crystal  case  functional  remark  result
substitutional F at the O site in amorphous InGaZnO4 quenched at 270 K/ps  O site originally coordinated by three Zn at 1.89, 1.95 and 2.10 Å and one In at 2.17 Å  HSE  a learned potential made the glass; not checked against measurements; one site in one model; includes a lasting rearrangement of the glass  transition level below conduction band (+1/-1) -0.12 eV
one N atom replacing one O atom in amorphous In-Ga-Zn oxide (In:Ga:Zn atomic ratio 2:3:1)  O site, first coordination shell in the undefected structure: 2 Ga (1.84, 1.87 Å) + 1 In (2.07 Å)  r²SCAN  a learned potential made the glass; not checked against measurements, and a related check on crystals missed; a single hole may be bound too weakly; one site in one model  transition level below conduction band (+1/0) 1.53 eV; transition level below conduction band (0/-1) 0.65 eV; transition level above valence band (+1/0) 0.08 eV; transition level above valence band (0/-1) 0.96 eV
N-doped amorphous In-Zn-O (one N_O, In:Zn = 1:3)  O site originally coordinated by three Zn at 1.96, 1.96 and 1.99 Å and one In at 2.18 Å  DD-PBE0  a learned potential made the glass; not checked against measurements, and a related check on crystals missed; a single hole may be bound too weakly; one site in one model; may include the glass's own relaxation  transition level below conduction band (+1/0) 1.08 eV; transition level below conduction band (0/-1) 0.81 eV; transition level above valence band (+1/0) 1.56 eV; transition level above valence band (0/-1) 1.83 eV
V_O in a-In-Ga-O (In:Ga = 2:1)  180-atom supercell, sample 5  DD-PBE0  a learned potential made the glass; not checked against measurements; corrected for the glass's own relaxation  transition level below conduction band (+2/0, between each charge's most stable site) -0.17 eV